Simulation summary

According to r²SCAN, Ge on Si's site next to P on Si's site in alpha-quartz SiO2 in P3221 (charge +1) has a Bader charge on a single O atom at 2.9 Å from the defect centre of -1.44 e, a Bader charge on a single Si atom at 3.4 Å from the defect centre of 3.26 e, a Bader charge on a single Si atom at 3.5 Å from the defect centre of 3.26 e, a mean Bader charge per atom for 2 Si atoms lying 3.8 Å from the defect center of 3.25 e, a Bader charge on a single Si atom at 4.1 Å from the defect centre of 3.26 e and a Bader charge on a single Si atom at 4.4 Å from the defect centre of 3.25 e.

At the binary-encounter-Bethe (BEB) theory on Hartree-Fock orbitals with an ωB97M-V threshold level, gaseous AlCl(NMe3) (name: chloro(trimethylamine)aluminium) (remark: not checked against measurements) shows a total ionization cross section at an incident electron energy of 8 eV of 0.260 Å², a total ionization cross section at an incident electron energy of 10 eV of 1.17 Å², a total ionization cross section at an incident electron energy of 12 eV of 2.02 Å², a total ionization cross section at an incident electron energy of 15 eV of 3.83 Å², a total ionization cross section at an incident electron energy of 20 eV of 7.43 Å² and a total ionization cross section at an incident electron energy of 30 eV of 12.5 Å².